When the gas-phase electron-impact dissociative ionization e + MoO₂ClI → MoO₂I⁺ + Cl + 2e is calculated with ωB97M-V//ωB97X-D3(BJ) (remark: not checked against measurements), the reaction threshold energy from thermochemistry at 0 K is 13.23 eV.
We ran CCSD(T)//ωB97X-D3(BJ) on the gas-phase dissociative electron attachment e⁻ + SiMeF2 → SiF2 + CH3⁻ (remark: not checked against measurements) and found that its reaction threshold energy from thermochemistry at 0 K is 1.70 eV.